DFT results

With PET-OMAD-S (machine-learned potential), we obtain for Sc2InN (Cmcm) an incompressibility of 101 GPa.
Calculations on Ti2TaNbSe8 (Cm) with PET-OMAD-S (machine-learned potential) yield an incompressibility of 47 GPa.
Calculations on La3Al4 (Immm) with PET-MAD-S 1.6 (machine-learned potential) (remark: doubtful: it relaxed to a cell whose proportions differ from the given one's by over 8%) yield an incompressibility of 45 GPa.
Calculations on BaMoW2Se3 (P21/m) with PET-MAD-S 1.6 (machine-learned potential) yield an incompressibility of 53 GPa.
Calculations on Cs2InCl5 (I4mm) with HSE06 yield an incompressibility of 9 GPa.
With r2SCAN, we obtain for KNa2LaI6 (R3) an incompressibility of 13 GPa.
Calculations on GaAl2As3 (Pmn21) with PBEsol yield an incompressibility of 72 GPa.
With SevenNet-l3i5 (machine-learned potential), we obtain for Zr3TiPd12 (P-3m1) an incompressibility of 168 GPa.
With PBEsol, we obtain for TaW2Mo (Immm) an incompressibility of 285 GPa.
With HSE03, we obtain for LaPt4Au8 (I4/mmm) an incompressibility of 142 GPa.
Calculations on CsNa2TaS4 (I-42m) with PBEsol yield an incompressibility of 22 GPa.
Calculations on Y2ScNiZn2 (P2/m) with PBEsol yield an incompressibility of 79 GPa.
Calculations on Ti6V6MnCu2 (Fmmm) with PBEsol yield an incompressibility of 161 GPa.
Calculations on MgGeF4 (P1) with rVV10 yield an incompressibility of 29 GPa.
With PBEsol, we obtain for Fe2Pt5Ni3 (P4/mmm) an incompressibility of 238 GPa.
With LDA, we obtain for La2Zn2Al3 (Cmcm) an incompressibility of 70 GPa.
With PBEsol, we obtain for CdHg2SSe2 (Cmc21) an incompressibility of 54 GPa.
With PBEsol, we obtain for MnFe2Ni2 (P4/mmm) (remark: doubtful: it relaxed to a cell whose proportions differ from the given one's by over 8%) an incompressibility of 206 GPa.
With PBEsol, we obtain for NbAu5 (P2/m) an incompressibility of 179 GPa.
Calculations on Mo6CuPt (Pm-3) with AM05 yield an incompressibility of 279 GPa.
Calculations on Sc3CuO6 (P-1) with MACE-MPA-0+D3(BJ) (machine-learned potential) yield an incompressibility of 173 GPa.
Calculations on Ba8Rh2AsP (P-1) with PET-OMat-S (machine-learned potential) yield an incompressibility of 13 GPa.
With PBEsol, we obtain for Ca2MnO3 (Immm) an incompressibility of 128 GPa.
With MACE-MPA-0 (machine-learned potential), we obtain for Ru4Rh3Ni (P-6m2) an incompressibility of 300 GPa.
With PBEsol, we obtain for LaAgGa2 (Cmcm) an incompressibility of 78 GPa.
With SevenNet-0 (machine-learned potential), we obtain for HfSn2GeO8 (Immm) an incompressibility of 178 GPa.
Calculations on RhPd5Au3 (Imm2) with MACE-MPA-0 (machine-learned potential) yield an incompressibility of 152 GPa.
Calculations on Au5Cu4 (I4/mmm) with EAM (force field) yield an incompressibility of 142 GPa.
Calculations on Pd4Cu3Sn2 (C2/m) with PBEsol yield an incompressibility of 165 GPa.
Calculations on Sc4ZrPd5 (P4/mmm) with PBEsol yield an incompressibility of 129 GPa.
Calculations on CuAgTlAlS4 (I-4) with MACE-MPA-0+D3(BJ) (machine-learned potential) yield an incompressibility of 67 GPa.
With PET-MAD-S 1.6 (machine-learned potential), we obtain for Y4PoTe3 (Pm-3m) an incompressibility of 59 GPa.